With r²SCAN+rVV10, we obtain for Tl6IBr3F2 (C2/m) a nearest-neighbour Tl–F distance of 2.45 Å, a nearest-neighbour Tl–Br distance of 3.09 Å and a nearest-neighbour Tl–I distance of 3.40 Å.

With r²SCAN+rVV10, we obtain for K2PbSnSb2 (P3m1) a nearest-neighbour Sn–Sb distance of 3.06 Å, a nearest-neighbour Pb–Sb distance of 3.19 Å, a nearest-neighbour K–Sn distance of 3.57 Å and a K–K nearest-neighbor distance of 3.58 Å.

With r²SCAN+rVV10, we obtain for Co2Te (Cmcm) a Co–Co nearest-neighbor distance of 2.33 Å and a nearest-neighbour Co–Te distance of 2.55 Å.

With r2SCAN meta-GGA, we obtain for MgZr5Al3 (P63/mcm) a nearest-neighbour Zr–Al distance of 2.81 Å, a Mg–Mg nearest-neighbor distance of 2.93 Å and a Zr–Zr nearest-neighbor distance of 2.93 Å.

With r2SCAN meta-GGA, we obtain for Nb2PdPt6 (C2/m) a Pt–Pt nearest-neighbor distance of 2.66 Å, a nearest-neighbour Nb–Pt distance of 2.71 Å and a nearest-neighbour Nb–Pd distance of 2.77 Å.

Calculations on RbInAl2Cl8 (R-3) with r²SCAN+rVV10 yield a nearest-neighbour Al–Cl distance of 2.14 Å, a nearest-neighbour In–Cl distance of 3.23 Å and a nearest-neighbour Rb–Cl distance of 3.41 Å.

Calculations on Pt(HF2)F4 (C2/m) with r²SCAN+rVV10 yield a nearest-neighbour H–F distance of 1.15 Å and a nearest-neighbour Pt–F distance of 1.87 Å.

Calculations on K3ErBi2S6 (C2/m) with r²SCAN+rVV10 yield a nearest-neighbour Er–S distance of 2.74 Å, a nearest-neighbour Bi–S distance of 2.83 Å and a nearest-neighbour K–S distance of 3.14 Å.

Calculations on Sr2Pt4BiSb3 (P-4m2) with r2SCAN meta-GGA yield a nearest-neighbour Pt–Sb distance of 2.61 Å, a nearest-neighbour Pt–Bi distance of 2.76 Å and a nearest-neighbour Sr–Pt distance of 3.46 Å.

Calculations on ScMgZr2N (P4/mmm) with r2SCAN meta-GGA yield a nearest-neighbour Sc–N distance of 2.24 Å, a nearest-neighbour Zr–N distance of 2.26 Å and a nearest-neighbour Mg–Zr distance of 3.18 Å.

With r²SCAN+rVV10, we obtain for InUBr6 (C2/m) a nearest-neighbour U–Br distance of 2.68 Å and a nearest-neighbour In–Br distance of 3.10 Å.

Calculations on Nb2V3Si (P63/mmc) with r2SCAN meta-GGA yield a V–V nearest-neighbor distance of 2.40 Å, a nearest-neighbour V–Si distance of 2.56 Å and a nearest-neighbour Nb–Si distance of 2.87 Å.

With r2SCAN meta-GGA, we obtain for CrGa3 (P42/mnm) a Cr–Cr nearest-neighbor distance of 2.24 Å and a nearest-neighbour Cr–Ga distance of 2.42 Å.

With r2SCAN meta-GGA, we obtain for MnAu14Ge (Amm2) a nearest-neighbour Au–Ge distance of 2.83 Å, a nearest-neighbour Mn–Au distance of 2.84 Å and an Au–Au nearest-neighbor distance of 2.87 Å.

Calculations on TlSrAsS4 (P21/m) with r²SCAN+rVV10 yield a nearest-neighbour As–S distance of 2.15 Å, a nearest-neighbour Sr–S distance of 2.99 Å and a nearest-neighbour Tl–S distance of 3.20 Å.

With r2SCAN meta-GGA, we obtain for Li2BiMnS4 (P2/m) a nearest-neighbour Mn–S distance of 2.46 Å, a nearest-neighbour Li–S distance of 2.59 Å and a nearest-neighbour Bi–S distance of 2.75 Å.

With r2SCAN meta-GGA, we obtain for HfNbN (P3m1) a nearest-neighbour Hf–N distance of 2.22 Å and a nearest-neighbour Nb–N distance of 2.22 Å.

With r²SCAN+rVV10, we obtain for La6Si2Te3S (C2/m) a nearest-neighbour La–Si distance of 2.97 Å, a nearest-neighbour La–S distance of 3.04 Å and a nearest-neighbour La–Te distance of 3.27 Å.

Calculations on NaMo3O4(PO4)3 (P-1) with r²SCAN+U yield a nearest-neighbour P–O distance of 1.52 Å, a nearest-neighbour Mo–O distance of 1.67 Å and a nearest-neighbour Na–O distance of 2.35 Å.

Calculations on cubic lead pyroantimonate with r2SCAN meta-GGA yield a nearest-neighbour Sb–O distance of 2.02 Å and a nearest-neighbour Pb–O distance of 2.32 Å.

With r²SCAN+U, we obtain for CoSnTeO6 (P-31c) a nearest-neighbour Te–O distance of 1.94 Å, a nearest-neighbour Sn–O distance of 2.06 Å and a nearest-neighbour Co–O distance of 2.17 Å.

Calculations on Hf2Al (P63/mmc) with r2SCAN meta-GGA yield a nearest-neighbour Hf–Al distance of 2.78 Å and a Hf–Hf nearest-neighbor distance of 2.94 Å.

Calculations on HfPdPtIn (F-43m) with r2SCAN meta-GGA yield a nearest-neighbour Hf–Pd distance of 2.84 Å, a nearest-neighbour Hf–Pt distance of 2.84 Å and a nearest-neighbour Pd–In distance of 2.84 Å.

With r2SCAN meta-GGA, we obtain for Zr2FeAs (P21/m) a nearest-neighbour Fe–As distance of 2.46 Å and a nearest-neighbour Zr–Fe distance of 2.67 Å.

Calculations on PdIn4Ga (I41/amd) with r2SCAN meta-GGA yield a nearest-neighbour Pd–In distance of 2.79 Å and a nearest-neighbour In–Ga distance of 2.86 Å.

With r2SCAN meta-GGA, we obtain for Ra2PaTiO6 (Fm-3m) a nearest-neighbour Ti–O distance of 2.09 Å, a nearest-neighbour Pa–O distance of 2.19 Å and a nearest-neighbour Ra–O distance of 3.02 Å.

Calculations on YRh6Ge3Si (P-6m2) with r2SCAN meta-GGA yield a nearest-neighbour Rh–Si distance of 2.43 Å, a nearest-neighbour Rh–Ge distance of 2.45 Å and a nearest-neighbour Y–Ge distance of 3.08 Å.

With r2SCAN meta-GGA, we obtain for ZrTiSb (Pnma) a nearest-neighbour Ti–Sb distance of 2.77 Å and a nearest-neighbour Zr–Sb distance of 2.93 Å.

Calculations on KSrLaBr6 (P-31c) with r²SCAN+rVV10 yield a nearest-neighbour La–Br distance of 2.94 Å, a nearest-neighbour Sr–Br distance of 3.04 Å and a nearest-neighbour K–Br distance of 3.26 Å.

Calculations on B33 ZrNi with r2SCAN meta-GGA yield a Ni–Ni nearest-neighbor distance of 2.62 Å and a nearest-neighbour Zr–Ni distance of 2.66 Å.

With r²SCAN+rVV10, we obtain for K2Ce2PuS6 (C2/m) a nearest-neighbour Pu–S distance of 2.77 Å, a nearest-neighbour Ce–S distance of 2.78 Å and a nearest-neighbour K–S distance of 3.22 Å.

Calculations on Ni3RhPt4 (I4/mmm) with r2SCAN meta-GGA yield a nearest-neighbour Ni–Pt distance of 2.61 Å and a nearest-neighbour Ni–Rh distance of 2.70 Å.